r2SCAN+rVV10 run on Cd(0001) on TiAl-ended Ti3AlN(001) (antiperovskite structure) finished: work of separation W_sep = 1.67 J m⁻², work of adhesion W_ad (at most 2γ_metal) = 0.92 J m⁻², Young–Dupré contact angle = 0 deg, interfacial separation = 2.46 Å